According to r2SCAN, CaCdAsH [R-3m] has a formation energy from the elements of -0.71 eV atom⁻¹.